First-principles data

HfZr2Ir6Pt3 (space group C2/m); GGA-PBEsol; bulk modulus K: 288 GPa
RbSbO2 (space group C2/c); PET-OMAD-S (machine-learned potential); bulk modulus K: 23 GPa
LaSc2Cu (space group P4mm); LDA; bulk modulus K: 59 GPa
La5Ta2O12 (space group C2/m); GGA-PBEsol; bulk modulus K: 143 GPa
BeZn3TeS3 (space group R3m); PET-MAD-S 1.6 (machine-learned potential); bulk modulus K: 70 GPa
MgZn5SSe5 (space group Pm); GGA-PBEsol; bulk modulus K: 64 GPa
InGaS2Se (space group Cm); MACE-MPA-0 (machine-learned potential); bulk modulus K: 26 GPa
Zr3Rh2PdAl3 (space group P-62m); GGA-PBEsol; bulk modulus K: 156 GPa
Hf2PdTe6 (space group R-3); PET-OMAD-S (machine-learned potential); bulk modulus K: 27 GPa
Mg3Y3Zn2Al (space group P-62m); HSE; bulk modulus K: 56 GPa
WPtCd (space group P4/nmm); r²SCAN; bulk modulus K: 158 GPa
Ta2Pd3Ru3Si4 (space group I4/mmm); HSE; bulk modulus K: 237 GPa
ScAgSe2 (space group P-421m); PET-OMat-S (machine-learned potential); bulk modulus K: 57 GPa
SrBaBr2 (space group R-3m); HSE; bulk modulus K: 16 GPa
Pb3Zn2SeSTe3 (space group Cm); GGA-PBEsol; bulk modulus K: 24 GPa
lanthanum oxytelluride (La2O2Te) (space group P-3m1); SevenNet-l3i5 (machine-learned potential); bulk modulus K: 68 GPa